Computed values

Compound & Symmetry & System & Method & Remark & Result \\
\hline
alpha-cristobalite GeO2 & P41212 & +2% biaxial strain in the (110) plane & r2SCAN+D3(BJ)-ATM & - & strain energy 1.593 meV atom⁻¹; average in-plane stress (σxx + σyy)/2 (tensile > 0) 0.877 GPa \\
LuPd2Ag & P4/mmm & - & r2SCAN+D3(BJ)-ATM+SOC & - & electronic DOS in a window of about ±0.2 eV centered on the Fermi energy 0.370 states/eV per atom; average Fermi velocity 2.964 10⁵ m/s \\
Br₆SnZr & R3̄, no. 148 & - & DFT-PBEsol & - & electron band mass 0.51 mₑ \\
AgCdNaO₄Pb & I4̄, no. 82 & - & DFT-HSE06 & - & ΔEf -0.80 eV/atom \\
CsScTe₂ & P6₃/mmc, no. 194 & - & DFT-PBEsol & - & θD^el 191.4 K \\
BaCa₂CuSr & P4/mmm, no. 123 & - & DFT-PBEsol & - & lowest zone-center optical phonon frequency (negative if imaginary) 37.85 cm⁻¹; phonon-limited in-plane resistivity ρab at room temperature 46.13 micro-ohm cm; phonon contribution to the c-axis resistivity at room temperature 56.34 micro-ohm cm; electron-phonon interaction constant lambda 0.256; 300 K electron mean free path 5.829 nm \\
ordered AuBr₁.₅Cl₀.₅ & Pm, no. 6 & under 2 GPa pressure & BEEF-vdW & - & calculated energy gap 0.00 eV \\
CoCu₂S₄Si & I4̄2m, no. 121 & - & DFT-r2SCAN & not the ground state; without LO-TO splitting & top zone-centre optical mode 488 cm⁻¹ \\
Nb2ReZn & P4/mmm & - & HSEsol & - & θD^el 344.4 K \\
CaGaTiZn & F4̄3m, no. 216 & same cell size and shape as CaScZnGa & DFT (LDA) & - & magnetic moment per atom 0.10 Bohr magnetons per atom \\
4H hexagonal elemental silver & - & - & DFT (LDA) & - & electronic DOS in a window of about ±0.2 eV centered on the Fermi energy 0.266 states/eV per atom; average Fermi velocity 13.64 10⁵ m/s \\
ordered Mg₀.₅Zn₀.₅Cu₂ & F4̄3m, no. 216 & - & DFT-r2SCAN & without LO-TO splitting & top zone-centre optical mode 342 cm⁻¹ \\
HfNb₂Ta₂ & P1̄, no. 2 & - & PET-OMAD-S (machine-learned potential) & - & volume per atom 18.3 Å³ per atom \\
Co₅S₆Ti & P3̄1m, no. 162 & - & DFT-r2SCAN & - & volume per atom 12.9 Å³ per atom \\
D03 Fe3Ga & Fm-3m & +6.75% shear strain between [001] and [110] & DFT-PBEsol & - & lowest zone-center optical phonon frequency (negative if imaginary) 186.2 cm⁻¹ \\
I₆K₂LaTl & R3, no. 146 & - & DFT-PBEsol & - & elastic stiffness constant C33 11.45 GPa; elastic stiffness constant C44 4.21 GPa; Voigt-Reuss-Hill Poisson ratio ν_VRH 0.386; vL (polycrystal) 1.935 km/s; shear sound speed (polycrystalline) 0.835 km/s; θD^el 77.69 K \\